{"compound": "trigonal Al4 Ga2 O9", "space_group": "P-3c1, no. 165", "system": "T = 600 K", "method": "r2SCAN meta-GGA", "a-axis κph within one 100 nm crystallite [W/(m·K)]": 5.3, "intragrain lattice thermal conductivity along b for a grain size of 100 nm [W/(m·K)]": 5.3, "κL ∥ c (within one 100 nm grain) [W/(m·K)]": 5.6}
{"compound": "tetragonal ordered Ba0.5Sr0.5Te2", "space_group": "P4/nbm, no. 125", "system": "T = 300 K", "method": "r2SCAN+rVV10", "a-axis κph within one 100 nm crystallite [W/(m·K)]": 1.2, "intragrain lattice thermal conductivity along b for a grain size of 100 nm [W/(m·K)]": 1.2, "κL ∥ c (within one 100 nm grain) [W/(m·K)]": 1.0}
{"compound": "tetragonal PdO", "system": "T = 600 K", "method": "r2SCAN meta-GGA", "a-axis κph within one 100 nm crystallite [W/(m·K)]": 24, "intragrain lattice thermal conductivity along b for a grain size of 100 nm [W/(m·K)]": 24, "κL ∥ c (within one 100 nm grain) [W/(m·K)]": 22}
{"compound": "Ge2SbSe3", "space_group": "P21/m", "system": "at 300 K", "method": "r2SCAN+rVV10", "remark": "metallic, and in good metals electrons carry most of the heat; the lattice part leaves out scattering by electrons, so may be too high", "a-axis κph within one 100 nm crystallite [W/(m·K)]": 0.54, "intragrain lattice thermal conductivity along b for a grain size of 100 nm [W/(m·K)]": 3.0, "κL ∥ c (within one 100 nm grain) [W/(m·K)]": 0.53}